formula  space group  case  theory  remark  result
elementary step SiCl$_4$(ads) → SiCl$_3$(ads) + Cl(ads) on CsCl-structured RuSi(110) terminated by both Ru and Si, at a trimethylenemethane precoverage of 2.1 nm⁻²  -  0.97 nm² cell, tmm: trimethylenemethane  rev-vdW-DF2  this method missed its lab check on clean surfaces' barriers; DFT didn't follow the whole path  barrier height from the adsorbed reactant to the transition state 0.68 eV; E$_a$,app (from the gas-phase reactant) 0.21 eV
first transition state in the aqueous cleavage of the Sn-O bond of Sn(OH)3-OZn(OH)(H2O)2 (a cluster model of an oxide of In, Ga, Zn or Sn, such as IGZO or ITO) by HF2⁻  -  3 further explicit waters, etchant at 1 mol/L, a path on which the metal first binds the new group; at this point: Sn-F forms  B3LYP-D4/C-PCM  -  imaginary frequency magnitude 84 cm^-1
AlN  -  Cr$_\text{Al}$, neutral defect with 3 unpaired electrons, concentration 1 × 10²⁰ cm⁻³, directionally averaged  PBEsol (partly with r2SCAN force constants) + T-matrix and Boltzmann transport  the same calculation in r2SCAN missed its lab check; leaves out scattering by the defect's spin or reorientation; from a small supercell, whose images affect the defect strongly; the force constants are rough; sensitive to a small gap between the defect's levels  phononic thermal conductivity k$_{ph}$ at 200 K 157 W m-1 K-1; phononic thermal conductivity k$_{ph}$ at 400 K 96.1 W m-1 K-1; phononic thermal conductivity k$_{ph}$ at 600 K 69.9 W m-1 K-1
elementary step SiH$_3$N(CH$_3$)$_2$* → N(CH$_3$)$_2$* + SiH$_3$* on CoSi(100) (Co/Si termination) precovered with 4.3 PF$_3$ per nm²  -  lateral cell area: 1.17 nm²  rev-vdW-DF2  this method missed its lab check on clean surfaces' barriers; only an estimate, as no saddle converged  E$_a$,app (from the gas-phase reactant) 0.81 eV; transition-state destabilisation relative to the clean surface, both energies referenced to the gas (positive = less stable) 1.84 eV
HfZrO$_4$  Pc  nearest-neighbor Y$_\text{Zr}$–C$_\text{O}$ pair, polar orthorhombic phase, Hf and Zr in alternate (001) planes, charge 0, spin 1/2, on the O site with 2 Hf and 1 Zr at a mean 2.11 Å, about C1 symmetry, nucleus: O with 2 Zr at 2.03 to 2.11 Å and 1 Hf at 2.24 Å, 2.75 Å from the atom with the most spin  HSE06  this charge is never the stable one  ¹⁷O A-tensor eigenvalue of smallest magnitude -5.83 MHz; intermediate-magnitude principal value of the ¹⁷O hyperfine tensor -5.98 MHz; oxygen-17 hyperfine interaction tensor eigenvalue farthest from zero -16.1 MHz; core contribution to the ¹⁷O Fermi contact term 2.53 MHz
F adlayer on the Al-terminated NiAl(100) surface  -  lateral cell area: 1.0 nm²  rev-vdW-DF2  not checked against measurements; the surface itself rearranges  E$_f$ per adsorbate at 14.1 nm⁻² (average, referenced to F$_2$(g)) -4.63 eV
MgO  Fm-3m  Li on Mg's site next to N on O's site, charge +3, spin 1/2, about Cs symmetry, nucleus: Li with 3 O at 1.84 to 1.85 Å, 1 N at 1.86 Å and 3 Mg at 2.45 Å, part of the defect, 1.86 Å from the atom with the most spin  DD-PBE0 on HSE06 geometries  -  ⁷Li isotropic hyperfine coupling constant 27.3 MHz; axial component b of the ⁷Li hyperfine tensor (A∥ = A$_{iso}$ + 2b) 5.20 MHz; ⁷Li quadrupolar coupling constant C$_Q$ -0.38 MHz; net unpaired spin inside the atomic Voronoi polyhedron 0.032 electrons
aqueous oxidation of the Ge-Ge bond of GeH3-GeH3 (a cluster model of germanium) by H2O2 with HCl  -  3 more explicit waters, c(etchant) = 1 mol/L, etchant preassembled, oxidation in one step  LC-ωPBE-D3(BJ)/SMD//B3LYP-D4  this method missed its lab check; the change with temperature is unreliable; ωB97M-V's barriers for Ge and SiGe are far above those from measured etch rates  log10 k (Eyring, per bond, k in s⁻¹, 80 °C, 1 M preassociated etchant) -15.0
amorphous In-Ga-Zn-O (In:Ga:Zn = 1:4:1)  -  Ga atom (neighbours O at 1.80, 1.86, 1.86 and 1.87 Å; nearest metal Ga at 3.11 Å; 2.56 Å from the defect) at an O vacancy (charge +2; the missing O was bonded to 1 In and 2 Ga; nearest metals Ga at 2.6 Å, In at 2.6 Å, Ga at 2.8 Å, Ga at 3.0 Å and Ga at 3.2 Å)  r2SCAN ΔSCF  not checked against measurements; a learned potential made the glass; without the cell's charged background, about 0.2 eV higher per unit of positive charge  Ga 2p binding energy relative to the average for gallium in the defect-free film 0.09 eV
amorphous Ga-Zn-O with Ga:Zn = 5:1  -  Zn atom (bonded to 4 O; 2.49 Å from the defect) at an O vacancy holding two H (charge +2; as one H on metal and a hydroxyl; the missing O was bonded to 2 Ga and 1 Zn; nearest metals Ga at 1.8 Å, Ga at 2.1 Å, Zn at 2.5 Å, Ga at 2.9 Å and Ga at 3.1 Å)  r2SCAN  such values missed their lab check; a learned potential made the glass  ⁶⁷Zn quadrupolar coupling constant C_Q 41.1 MHz; electric field gradient asymmetry parameter 0.23
an O vacancy with added F near the interface of amorphous La2O3 on amorphous SiO2  -  0.3 Å into the amorphous SiO2 from interface 1  HISS  one site in one model; includes a wider rearrangement of the stack; its depth differs with its charge; the same calculation in HSE06 missed its lab check  E(+1/-1) − E$_V$, with E$_V$ of amorphous La$_2$O$_3$ 4.28 eV
GaAs  -  N$_\text{i}$, charge -1, Cs symmetry, local vibrational mode: the 3rd highest of 3, mostly of atoms other than the defect's N  r2SCAN  may lie within the host's longitudinal optical band  harmonic frequency 301 cm^-1; harmonic vibrational frequency (64-site supercell, single k-point) 303 cm^-1
α-Al$_2$O$_3$  R$\bar{3}$c  Ir$_\text{Al}$, charge -1, spin 1/2, about C1 symmetry, nucleus: O with 4 Al at 1.85 to 2.01 Å, 4.75 Å from the atom with the most spin  r2SCAN on HSE06 geometries  in a test radical the isotropic part was over 25% off the all-electron value  isotropic hyperfine interaction with the oxygen-17 nucleus -6.98 MHz; axial component of the ¹⁷O hyperfine tensor, (A∥ − A$_{iso}$)/2 -1.14 MHz
unmodified platinum (111)  -  ordered monolayer of the sulfonic acid C12H26O3S (R-SO3H → RSO3* + ½ H2, R = dodecyl)  r2SCAN+rVV10 on rev-vdW-DF2 geometries  not checked against measurements; a small difference, which magnifies errors; at one density or more, includes a rearrangement of the surface  grafting energy per additional molecule between grafting densities of 3.75 and 4.28 nm⁻² (negative = favourable) -1.9 eV; grafting energy per additional molecule between grafting densities of 4.28 and 5.00 nm⁻² (negative = favourable) -1.4 eV
reaction Rh(EtCp)(chd)* → Rh(chd)* + (EtCp)* on Rh(111) precovered with 1.3 (EtCp) per nm²  -  1.57 nm² cell, chd: 1,3-cyclohexadiene  r2SCAN+rVV10//rev-vdW-DF2  the same calculation in rev-vdW-DF2 missed its lab check on clean surfaces' barriers; the path may rise further; any barrier to entering the layer is left out; only an estimate, as no saddle converged; the slab's lower magnetic state isn't used  E$_a$,app (from the gas-phase reactant) -1.06 eV
TaN  P-62m  interstitial Pd  optB86b-vdW on r2SCAN geometries  not checked against measurements; may not be converged with the cell's size; it pushes an atom of N off its site  dissolution energy of Pd, referenced to bulk Pd 7.48 eV